formula & system & theory & remark & φ (uncoated substrate) [eV] \\
\hline
clean θ-TaN(0001) slab terminated in Ta & ordered monolayer of the phosphonic acid C10H6F17O3P (R-PO(OH)2 → RPO3H* + ½ H2, R = 1H,1H,2H,2H-perfluorodecyl), coverage 3.84 molecules nm⁻², 2 per surface cell & rev-vdW-DF2 & not checked against measurements & 5.29 \\
bare (111)-oriented aluminum surface & ordered monolayer of the carboxylic acid C12H24O2 (R-COOH → RCOO* + ½ H2, R = undecyl), coverage 4.15 molecules nm⁻², 2 per surface cell & BEEF-vdW on rev-vdW-DF2 geometries & not checked against measurements & 4.27 \\
bare Ir(111) & ordered monolayer of the thiol C2H6S (R-SH → RS* + ½ H2, R = ethyl), 4.49 molecules per nm², 2 per cell & r2SCAN+rVV10 on rev-vdW-DF2 geometries & not checked against measurements & 5.64 \\
bare (0001)-oriented titanium surface & ordered monolayer of the amine C4H11N (R-NH2 → RNH2*, R = butyl), coverage 3.85 molecules nm⁻², 2 per surface cell & r2SCAN+rVV10 on rev-vdW-DF2 geometries & not checked against measurements; r2SCAN+rVV10's magnetism here may be an artefact & 4.62 \\